First-principles data

| compound | space group | method | remark | result |
|---|---|---|---|---|
| Mg2TeO5 | C2/c, monoclinic | DFT-r2SCAN | - | r2SCAN-BTE κl ∥ a at 300 K 9.22 W/(m K); r2SCAN lattice thermal conductivity κL in the b direction at 300 K from the phonon Boltzmann equation 8.62 W/(m K); c-axis κ_lat at 300 K from first-principles Boltzmann transport (r²SCAN) 13.47 W/(m K); κ-weighted median phonon MFP (r2SCAN, BTE, 300 K) 46.6 nm; average lattice thermal conductivity κL at 300 K without isotope scattering (Boltzmann transport equation, r2SCAN) 10.57 W/(m K); four-phonon scattering rate of heat-carrying phonons normalized to their total rate at 300 K (Boltzmann equation, r2SCAN functional) 5.0 % |
| LiTi3O6 | C2/c, monoclinic | DFT-r2SCAN | the magnetic order is undecided | max. atomic moment 0.23 μB; volume magnetization μ0M 0.10 T; magnitude of the spin polarization at the Fermi level 81 %; energy of the lowest non-ferromagnetic order relative to the ferromagnetic state 3 meV per magnetic atom |